[PBE] AlNb6SiC4 (space group P-6m2, hexagonal): average DOS within approximately ±0.4 eV of the Fermi level = 0.370 states/eV per atom